Simulation summary

CuPN2 (space group I-42d) was studied in HSE06, where its computed bandgap energy equals 3.29 eV.
Within HSE06, CdO₃Se (space group P2₁3) is found to have a computed bandgap energy of 4.42 eV.
B₂O₃ (space group P1) was studied in r2SCAN0, where its computed bandgap energy equals 11.95 eV. As measured, B2O3 (α, hexagonal, P3121) has a band gap of 9.0 eV.
Within r2SCAN, Li₃MnSb₂ (space group P-4m2) is found to have a computed bandgap energy of 0.00 eV.
LiSnCl3 (space group R3c) was studied in rev-vdW-DF2, where its computed bandgap energy equals 3.49 eV.
Within r2SCAN+rVV10, Na3UCl7 (space group P63mc) is found to have a computed bandgap energy of 0.90 eV.
Within r2SCAN, AuCaNSr (space group Cmcm) is found to have a computed bandgap energy of 0.00 eV.
Within HSE06, PbBiO2F (space group P3m1) is found to have a computed bandgap energy of 3.15 eV.
Within HSE06, CmHfTa₃C₅ (space group R3m) is found to have a computed bandgap energy of 0.00 eV.
Within r2SCAN, IrLi₄O₄ (space group Pmmm) is found to have a computed bandgap energy of 0.23 eV.
Within HSE06, CCdO₃ (space group Pnma) is found to have a computed bandgap energy of 4.16 eV.
CsF₇PbZr (space group Cmcm) was studied in r2SCAN, where its computed bandgap energy equals 5.56 eV.
Ca2CoRuO6 (space group C2/m) was studied in r2SCAN+U+rVV10, where its computed bandgap energy equals 0.98 eV.
Within r2SCAN+U, K₂Mn₃O₉V₂ (space group P-3m1) is found to have a computed bandgap energy of 0.26 eV.
Within HSE06, F₅HgRb₃ (space group P4/mmm) is found to have a computed bandgap energy of 3.32 eV.
TaCl (space group P63/m) was studied in r2SCAN+rVV10, where its computed bandgap energy equals 0.00 eV.
Within HSE06, AsSe₄TlZn₄ (space group Imm2) is found to have a computed bandgap energy of 1.06 eV.
MnPtRhSn (space group I-4m2) was studied in r2SCAN, where its computed bandgap energy equals 0.00 eV.
Within HSE06, BrIrTe₂ (space group Cmcm) is found to have a computed bandgap energy of 0.75 eV.
Within HSE06, AsAuLi₂ (space group P6₃/mmc) is found to have a computed bandgap energy of 0.00 eV.
CHA-type O₂Si (start: r²SCAN) was studied in GW (G0W0@r2SCAN), where its computed bandgap energy equals 10.10 eV. Experimentally, O2Si (phase not stated) has a band gap of 9.0 eV (indirect).
Lu2AuO2F3 (space group R-3m) was studied in HSE06, where its computed bandgap energy equals 4.03 eV.
CdZr₃ (space group P4/mmm) was studied in r2SCAN+rVV10, where its computed bandgap energy equals 0.00 eV.
BLaO₃ (space group P2₁2₁2₁) (no spin) was studied in PBE, where its computed bandgap energy equals 4.57 eV.